* O vacancy near the interface between amorphous Al<sub>2</sub>O<sub>3</sub> and monolayer WSe<sub>2</sub>, Al<sub>2</sub>O<sub>3</sub> on top, 3.8 Å from interface 2 in a-Al<sub>2</sub>O<sub>3</sub>, coordinated by 3 Al: HISS (remark: one site in one model; one charge is only metastable; a nearby site is lower; a lower state of another sort isn't counted; not converged with the cell's size; a lower structure may be missing; the same calculation in HSE06 missed its lab check) transition level above valence band of monolayer WSe2 (+2/0) 1.96 eV
* Se vacancy with added Cl near the interface of amorphous HfO<sub>2</sub> on monolayer WSe<sub>2</sub>, 1.6 Å from interface 1 in monolayer WSe<sub>2</sub>: HISS (remark: one site in one model; one charge is only metastable; its depth differs with its charge; the same calculation in HSE06 missed its lab check) transition level above valence band of monolayer WSe2 (-2/-3) 1.83 eV